{"formula": "interstitial C near the interface of SiO2 on 4H-SiC(11-20)", "case": "4.6 Å into the amorphous SiO2 from interface 2, bonded to 1 O + 1 Si at charge +2, bonded to 1 O + 2 Si at charge -2", "xc": "HISS", "remark": "one site in one model; includes a wider rearrangement of the stack; not converged with the cell's size; the same calculation in HSE06 missed its lab check", "ε(0/-1) − E_VBM, 4H-SiC [eV]": 2.78}